1. cubic gallium monoarsenide, (V_Ga + N_As) complex, charge -1, spin 1, about Cs symmetry, nucleus: As with 3 Ga at 2.44 to 2.47 Å, 3.61 Å from the atom with the most spin: DD-PBE0 on HSE06 geometries (remark: the isotropic part lacks core polarization) A_iso(⁷⁵As) 198 MHz, axial hyperfine interaction parameter b for ⁷⁵As (where A∥ = a + 2b) 34.2 MHz